DFT results

At the dielectric-dependent r2SCAN hybrid on r2SCAN geometries level, the Si vacancy at the Frank partial of vacancy type in Si [No. 227] (Burgers vector 1/3⟨111⟩, line along ⟨110⟩, fault plane (111), core structure: 5/7 ring, with every atom fourfold, one defect per 15.4 Å of line) (remark: the same calculation in r2SCAN missed its lab check; may include the metastable core's own relaxation) shows a binding energy to the dislocation (positive if they attract, charge 0) of 2.91 eV.
According to dielectric-dependent r2SCAN hybrid on r2SCAN geometries, Be on Ga's site at the perfect basal screw dislocation in GaN [P63mc] (Burgers vector 1/3⟨11-20⟩, line along ⟨11-20⟩, core structure: shuffle set, in the middle of a six-membered ring, one defect per 12.7 Å of line) (remark: the same calculation in r2SCAN missed its lab check in Si) has a binding energy to the dislocation (positive if they attract, charge -1) of 0.86 eV.
According to dielectric-dependent r2SCAN hybrid on r2SCAN geometries, Mn on Ge's site at the 30° Shockley partial in Ge [Fd-3m] (Burgers vector 1/6⟨112⟩, line along ⟨110⟩, glide plane (111), core structure: glide set, with its core atoms paired along the line, one defect per 16.1 Å of line) (remark: the same calculation in r2SCAN missed its lab check in Si; an electronic state is unsure) has a binding energy to the dislocation (positive if they attract, Fermi level at mid-gap, charge -1 at the core and -2 in the bulk) of 1.01 eV.
According to dielectric-dependent r2SCAN hybrid on r2SCAN geometries, Cd on Al's site at the Sb core of the 90° Shockley partial in AlSb [F-43m] (Burgers vector 1/6⟨112⟩, line along ⟨110⟩, glide plane (111), core structure: glide set, with the double-period reconstruction, one defect per 17.5 Å of line) (remark: the same calculation in r2SCAN missed its lab check in Si; includes the potential of a charged line, which depends on the cell) has a binding energy to the dislocation (positive if they attract, charge -1) of 0.65 eV.
At the r²SCAN level, N on Si's site at the Si core of the basal 30° Shockley partial in SiC [No. 186] (4H polytype, Burgers vector 1/3⟨1-100⟩, line along ⟨11-20⟩, glide plane (0001), core structure: glide set, with its core atoms paired along the line, one defect per 12.3 Å of line) (remark: this method missed its lab check in Si) shows a binding energy to the dislocation (positive if they attract, Fermi level 0.44 eV above the valence band) of 2.92 eV and a binding energy to the dislocation (positive if they attract, Fermi level 2.44 eV above the valence band) of 3.45 eV.
According to HSE06 on r2SCAN geometries, the Ga vacancy at the Ga core of the Frank partial of vacancy type in GaAs (gallium arsenide) [No. 216] (partial with b = 1/3⟨111⟩ bounding a (111) stacking fault, ξ ∥ ⟨110⟩, lowest-energy core of those found, 1 defect per 16.0 Å of line length) (remark: the same calculation in r2SCAN missed its lab check in Si; includes the potential of a charged line, which depends on the cell; may include the metastable core's own relaxation) has a binding energy to the dislocation (positive if they attract, Fermi level 0.1 eV above the valence band) of 2.69 eV and a binding energy to the dislocation (positive if they attract, Fermi level 1.22 eV above the valence band) of 1.85 eV.
According to r²SCAN, N on P's site at the P core of the 30° Shockley partial in InP (indium phosphide) [No. 216] (Burgers vector 1/6⟨112⟩, line along ⟨110⟩, glide plane (111), core structure: glide set, with its core atoms paired along the line, one defect per 16.7 Å of line) (remark: this method missed its lab check in Si) has a binding energy to the dislocation (positive if they attract, Fermi level 0.49 eV above the valence band) of 0.49 eV and a binding energy to the dislocation (positive if they attract, Fermi level 0.99 eV above the valence band) of 0.49 eV.
At the HSE06 on r2SCAN geometries level, S on Zn's site at the Zn core of the 30° Shockley partial in ZnS [F-43m] (Burgers vector 1/6⟨112⟩, line along ⟨110⟩, glide plane (111), core structure: glide set, unreconstructed, one defect per 15.2 Å of line) (remark: the same calculation in r2SCAN missed its lab check in Si; includes the potential of a charged line, which depends on the cell) shows a binding energy to the dislocation (positive if they attract, Fermi level 1.05 eV above the valence band) of 1.66 eV and a binding energy to the dislocation (positive if they attract, Fermi level 2.42 eV above the valence band) of 3.41 eV.
According to r²SCAN, interstitial Cu at the threading screw (c-type) dislocation in ZnO (zinc oxide) [No. 186] (Burgers vector b = [0001], ξ ∥ [0001], most stable core structure found, defect spacing of 10.4 Å along the dislocation line) (remark: this method missed its lab check in Si) has a binding energy to the dislocation (positive if they attract, charge +1) of 2.66 eV.
At the r2SCAN on PBEsol geometries level, interstitial B at the prismatic ⟨a⟩ edge dislocation in Zr [No. 194] (b = 1/3⟨11-20⟩, line direction [0001], slip plane (1-100), one defect per 10.2 Å of dislocation line) (remark: this method missed its lab check in other metals) shows a binding energy to the dislocation (positive if they attract) of 0.20 eV.
According to r²SCAN, Zn on Al's site at the Al core of the 30° Shockley partial in AlAs (aluminum arsenide) [No. 216] (Burgers vector 1/6⟨112⟩, line along ⟨110⟩, glide plane (111), core structure: glide set, with its core atoms paired along the line, one defect per 16.1 Å of line) (remark: this method missed its lab check in Si) has a binding energy to the dislocation (positive if they attract, charge 0) of 1.01 eV.
At the HSE06 on r2SCAN geometries level, Zn on Ga's site at the Ga core of the 30° Shockley partial in GaP (gallium phosphide) [No. 216] (Burgers vector 1/6⟨112⟩, line along ⟨110⟩, glide plane (111), core structure: glide set, with its core atoms paired along the line, one defect per 15.4 Å of line) (remark: the same calculation in r2SCAN missed its lab check in Si; includes the potential of a charged line, which depends on the cell) shows a binding energy to the dislocation (positive if they attract, charge -1) of 0.00 eV.
According to HSE06 on r2SCAN geometries, interstitial F at the P core of the 30° Shockley partial in AlP (aluminum phosphide) [No. 216] (Burgers vector 1/6⟨112⟩, line along ⟨110⟩, glide plane (111), core structure: glide set, with its core atoms paired along the line, one defect per 15.5 Å of line) (remark: the same calculation in r2SCAN missed its lab check in Si; includes the potential of a charged line, which depends on the cell) has a binding energy to the dislocation (positive if they attract, Fermi level 1.08 eV above the valence band) of 1.34 eV and a binding energy to the dislocation (positive if they attract, Fermi level 1.72 eV above the valence band) of 1.34 eV.
According to r²SCAN, S on Te's site at the Zn core of the 30° Shockley partial in ZnTe [F-43m] (Burgers vector 1/6⟨112⟩, line along ⟨110⟩, glide plane (111), core structure: glide set, unreconstructed, one defect per 17.3 Å of line) (remark: this method missed its lab check in Si) has a binding energy to the dislocation (positive if they attract, Fermi level 0.44 eV above the valence band) of 0.20 eV and a binding energy to the dislocation (positive if they attract, Fermi level 1.04 eV above the valence band) of 0.23 eV.
At the r2SCAN on PBEsol geometries level, Y on Ta's site at the 1/2⟨111⟩ 71° mixed dislocation in Ta [No. 229] (b = 1/2⟨111⟩, ξ ∥ ⟨111⟩, (110) glide plane, defect repeated periodically every 8.5 Å along the line) (remark: this method missed its lab check) shows a binding energy to the dislocation (positive if they attract) of 1.13 eV.
At the HSE06 on r2SCAN geometries level, S on Te's site at the Cd core of the 30° Shockley partial in CdTe (cadmium telluride) [No. 216] (Burgers vector 1/6⟨112⟩, line along ⟨110⟩, glide plane (111), core structure: glide set, unreconstructed, one defect per 18.5 Å of line) (remark: the same calculation in r2SCAN missed its lab check in Si) shows a binding energy to the dislocation (positive if they attract, Fermi level 0.38 eV above the valence band) of 0.14 eV and a binding energy to the dislocation (positive if they attract, Fermi level 1.46 eV above the valence band) of 0.14 eV.
According to PBEsol, Zn on W's site at the 1/2⟨111⟩ 71° mixed dislocation in W [No. 229] (b = 1/2⟨111⟩, ξ ∥ ⟨111⟩, (110) glide plane, defect repeated periodically every 8.2 Å along the line) (remark: the same calculation in r2SCAN missed its lab check) has a binding energy to the dislocation (positive if they attract) of 0.94 eV.